First-principles data

compound	case	functional	remark	E_f(strained) − E_f(unstrained) for q = +3 at EF = E_VBM, hydrostatic ΔV/V0 = +1.5% [meV]	E_f(ε) − E_f(0) for charge state q = +3 with EF at the VBM, biaxial strain ε = +2% in the (001) plane, most favorable orientation [meV]	strain-induced shift in formation energy for the lowest-energy defect orientation, uniaxial stress along [110], -1% strain, q = +3, EF = E_VBM [meV]	strain-induced shift in formation energy for the lowest-energy defect orientation, uniaxial stress along [110], +1% strain, q = +3, EF = E_VBM [meV]
bixbyite yttrium(III) oxide	complex formed by an O vacancy and a Ge dopant on an Y site, lowest-energy structure taken separately for each charge	DFT-HSE06	not checked against measurements	74	204	-59	-4